formula & space group & case & method & V/N [Å3/atom] \\
\hline
chalcopyrite-type ZnSiP$_2$ & - & - & HSEsol & 18.6 \\
CsTlTiCl$_5$Br & Imm2 & - & DFT-LDA & 25.5 \\
Ba$_2$AgAs & R$\bar{3}$m & - & PET-OMat-S+D3(BJ) (machine-learned potential) & 39.1 \\
Sc$_4$Ir & P$\bar{1}$ & - & r2SCAN+rVV10 & 21.4 \\
Ge$_2$Sn$_3$ & R3m & - & LC-ωPBE & 27.9 \\
TiTaCu & P4/nmm & - & DFT (PBEsol) & 15.1 \\
ZrW2SSe5 & Cm & - & rVV10 & 22.7 \\
Fe$_9$Ge & C2/m & at 5 GPa & PET-OMat-S (machine-learned potential) & 11.2 \\
CsCO3 & R-3c & - & HSE06 hybrid DFT & 24.3 \\
MgBe$_3$O$_4$ & P6$_3$mc & - & r2SCAN meta-GGA & 8.0 \\
Mg$_2$Hg$_2$TeSe$_3$ & Cm & - & DFT (PBEsol) & 28.9 \\
Pb2OFBr & Cmme & - & SevenNet-0+D3(BJ) (machine-learned potential) & 21.8 \\